O vacancy near the interface of SiO2 on Si0.75Ge0.25(001) strained to Si, z = 0.3 Å into Si0.75Ge0.25, with z = 0 at interface 1
functional: r2SCAN
remark: one site in one model; shallow levels aren't counted
stable charge across the gap of Si0.75Ge0.25: 0.00 e

wurtzite aluminum nitride (P6_3mc), Hf_Al–Hf_Al complex, charge 0, spin 1, about Cs symmetry, nucleus: Al with 4 N at 1.80 to 1.90 Å, 3.28 Å from the atom with the most spin
functional: HSE06
remark: the ground state is unsure; the isotropic part lacks core polarization
principal ²⁷Al hyperfine value (smallest in size): 33.6 MHz
principal ²⁷Al hyperfine value (middle in size): 34.1 MHz
principal ²⁷Al hyperfine value (largest in size): 39.9 MHz

amorphous oxide of Ga and Zn in the atomic ratio 1:1, O atom (bonded to 2 Ga and 1 Zn; 2.91 Å from the defect) at an O vacancy holding one H (charge +1; as H on metal; the missing O was bonded to 1 Ga and 3 Zn; nearest metals Zn at 2.0 Å, Zn at 2.0 Å, Ga at 2.1 Å, Zn at 2.1 Å and Ga at 3.2 Å)
functional: LAK on r2SCAN geometries
remark: such values missed their lab check; a learned potential made the glass
quadrupole coupling C_Q of ¹⁷O: 4.73 MHz

Ru(EtCp)2 adsorbed on bare anatase TiO2(101), 0.52 intact molecules per nm²
functional: r2SCAN+rVV10
remark: the gap nearly closes, so it's sensitive to the cell and method
net Bader charge on the adsorbate: 0.05 e
vacuum level shift on adsorption: -0.28 eV